First-principles data

1. RbPb2InCl8 (P2/m, no. 10): r2SCAN+rVV10 number of electrons in occupied 4p states per Rb atom 6.0, mean energy of the filled rubidium 4p states measured from the valence band edge -8.69 eV, number of electrons in occupied 6s states per Pb atom 2.0, mean energy of the filled lead 6s states measured from the valence band edge -6.05 eV, number of electrons in occupied 6p states per Pb atom 1.2, number of electrons in occupied 5s states per In atom 0.8
2. LaPd7Cu5 (Imm2): r2SCAN number of electrons in occupied 3d states per Cu atom 9.8, barycentre of the filled part of the Cu 3d band referenced to the Fermi energy -2.55 eV
3. Sc5CuIn3 (P63/mcm, no. 193): r2SCAN number of electrons in occupied 5p states per In atom 2.8, barycentre of the filled part of the In 5p band referenced to the Fermi energy -1.71 eV
4. Ca3MoN3 (Cmcm, no. 63): r2SCAN number of electrons in occupied 4d states per Mo atom 4.5, barycentre of the filled part of the Mo 4d band referenced to the Fermi energy -3.63 eV, number of electrons in occupied 2p states per N atom 4.5, barycentre of the filled part of the N 2p band referenced to the Fermi energy -3.72 eV
5. Rh4Pd2Sn2B (I4/mmm, no. 139): r2SCAN number of electrons in occupied 5p states per Sn atom 2.4, barycentre of the filled part of the Sn 5p band referenced to the Fermi energy -4.15 eV, number of electrons in occupied 2p states per B atom 2.3, barycentre of the filled part of the B 2p band referenced to the Fermi energy -5.12 eV
6. CH7NO (Pbca, no. 61): r2SCAN+rVV10 number of electrons in occupied 2p states per N atom 4.3, mean energy of the filled nitrogen 2p states measured from the valence band edge -3.93 eV
7. Y6Pd13Ga4 (Im-3m): r2SCAN number of electrons in occupied 4d states per Y atom 1.9, barycentre of the filled part of the Y 4d band referenced to the Fermi energy -2.75 eV, number of electrons in occupied 4d states per Pd atom 9.3, barycentre of the filled part of the Pd 4d band referenced to the Fermi energy -3.50 eV, number of electrons in occupied 4s states per Ga atom 1.2, barycentre of the filled part of the Ga 4s band referenced to the Fermi energy -7.11 eV
8. MnAmO3 (Pnma, no. 62): r2SCAN+U number of electrons in occupied 2p states per O atom 4.9, barycentre of the filled part of the O 2p band referenced to the Fermi energy -4.24 eV
9. Mg4Au2Zn (R-3m, no. 166): r2SCAN number of electrons in occupied 5d states per Au atom 9.8, barycentre of the filled part of the Au 5d band referenced to the Fermi energy -5.29 eV, number of electrons in occupied 3d states per Zn atom 10, barycentre of the filled part of the Zn 3d band referenced to the Fermi energy -7.81 eV
10. FeNbMoO6 (P42nm, no. 102): r2SCAN+U number of electrons in occupied 3d states per Fe atom 6.1, mean energy of the filled iron 3d states measured from the valence band edge -3.34 eV, number of electrons in occupied 4d states per Nb atom 2.5, mean energy of the filled niobium 4d states measured from the valence band edge -5.34 eV, number of electrons in occupied 4d states per Mo atom 3.5, mean energy of the filled molybdenum 4d states measured from the valence band edge -4.96 eV
11. rhombohedral barium cerium oxide: r2SCAN number of electrons in occupied 5p states per Ba atom 5.9, mean energy of the filled barium 5p states measured from the valence band edge -10.81 eV, number of electrons in occupied 5d states per Ce atom 1.5, mean energy of the filled cerium 5d states measured from the valence band edge -2.22 eV, number of electrons in occupied 4f states per Ce atom 0.9, mean energy of the filled cerium 4f states measured from the valence band edge -0.93 eV
12. HfTi4In3 (P4/mmm, no. 123): r2SCAN number of electrons in occupied 5p states per In atom 2.5, barycentre of the filled part of the In 5p band referenced to the Fermi energy -2.88 eV
13. C12H9Cl5FeN3P3 (P21/m, no. 11): r2SCAN+rVV10 number of electrons in occupied 3d states per Fe atom 6.7, mean energy of the filled iron 3d states measured from the valence band edge -0.57 eV, number of electrons in occupied 2p states per C atom 2.8, mean energy of the filled carbon 2p states measured from the valence band edge -5.07 eV, number of electrons in occupied 3p states per P atom 1.5, mean energy of the filled phosphorus 3p states measured from the valence band edge -7.67 eV
14. La3Ag7Si4 (C2/m): r2SCAN number of electrons in occupied 3p states per Si atom 3.2, barycentre of the filled part of the Si 3p band referenced to the Fermi energy -2.44 eV
15. RbNbOCl4 (C2, no. 5): r2SCAN+rVV10 number of electrons in occupied 4p states per Rb atom 6.0, mean energy of the filled rubidium 4p states measured from the valence band edge -8.37 eV, number of electrons in occupied 4d states per Nb atom 2.8, mean energy of the filled niobium 4d states measured from the valence band edge -2.87 eV, number of electrons in occupied 2p states per O atom 4.6, mean energy of the filled oxygen 2p states measured from the valence band edge -2.56 eV
16. Ru2Sb3Te (Pm, no. 6): r2SCAN number of electrons in occupied 4d states per Ru atom 7.5, barycentre of the filled part of the Ru 4d band referenced to the Fermi energy -2.51 eV, number of electrons in occupied 5s states per Sb atom 1.6, barycentre of the filled part of the Sb 5s band referenced to the Fermi energy -9.62 eV, number of electrons in occupied 5p states per Sb atom 3.2, barycentre of the filled part of the Sb 5p band referenced to the Fermi energy -3.40 eV